Calculated properties

Task: estimate the HSE result for Sm2ZnAl (space group P4/mmm) (at the lattice parameters of Sm2ZnIn) (remark: doubtful: a control may not isolate what it is meant to, or may not be quite as described).
Answer: density of states within about 0.2 eV of the Fermi level 1.935 states/eV per atom, spin polarisation near the Fermi level 77.78 % and largest spin moment on one atom 5.473 μB

Task: estimate the GGA-PBEsol result for CoNiAgCu (space group Pmm2).
Answer: density of states within about 0.2 eV of the Fermi level 1.133 states/eV per atom, mean Fermi velocity 2.432 10⁵ m/s, spin polarisation near the Fermi level -64.41 %, shear modulus (Hill average) 58.05 GPa, Young's modulus (Hill average) 156.6 GPa and largest spin moment on one atom 1.708 μB

Q: What does vdW-DF-cx give for Sc2PdAg (space group P4/mmm)?
A: The density of states within about 0.2 eV of the Fermi level is 0.850 states/eV per atom and the mean Fermi velocity is 4.498 10⁵ m/s.

Task: estimate the GGA-PBEsol result for Na2TiCrS4 (space group P2/m) (remark: doubtful).
Answer: density of states within about 0.2 eV of the Fermi level 0.369 states/eV per atom, spin polarisation near the Fermi level -67.51 % and largest spin moment on one atom 2.535 μB

Q: What does GGA-PBEsol give for Pt3CuAl2 (space group P3m1) (biaxially strained by +2.4% in the (0001) plane)?
A: The density of states within about 0.2 eV of the Fermi level is 0.501 states/eV per atom, the energy relative to the unstrained cell is 13.45 meV/atom and the mean in-plane stress, positive in tension is 5.937 GPa.

Task: estimate the HSE result for BaPt2Cd2 (space group I4/mmm) (at 3 GPa).
Answer: density of states within about 0.2 eV of the Fermi level 0.325 states/eV per atom

Task: estimate the r²SCAN result for MgHfGa2 (space group P4/mmm).
Answer: density of states within about 0.2 eV of the Fermi level 0.304 states/eV per atom, mean Fermi velocity 7.777 10⁵ m/s, shear modulus (Hill average) 62.84 GPa, Young's modulus (Hill average) 155.1 GPa, elastic constant C11 169.9 GPa and elastic constant C12 46.84 GPa

Task: estimate the GGA-PBEsol result for Zr4GaGeC2 (space group P-6m2) (on the lattice of Zr4GaSnC2).
Answer: density of states within about 0.2 eV of the Fermi level 0.359 states/eV per atom

Task: estimate the optB86b-vdW result for SnSi3 (space group P2/m) (at the lattice parameters of GeSi3).
Answer: density of states within about 0.2 eV of the Fermi level 0.069 states/eV per atom

Q: What does MS-B86bl give for ZrNi4In (space group F-43m)?
A: The density of states within about 0.2 eV of the Fermi level is 0.815 states/eV per atom.

Q: What does HSE give for LaSn2 (space group P-3m1)?
A: The density of states within about 0.2 eV of the Fermi level is 0.552 states/eV per atom and the mean Fermi velocity is 6.451 10⁵ m/s.

Task: estimate the LDA result for Sc4Au3Tl (space group R-3m) (at 3 GPa).
Answer: density of states within about 0.2 eV of the Fermi level 0.882 states/eV per atom